DFT results

| compound | symmetry | system | functional | E_g (PBEsol+U+V) [eV] |
|---|---|---|---|---|
| BaFe2O4 | Cmc21 | element: Fe | PBEsol+U+V (U and V by linear response) | 3.80 |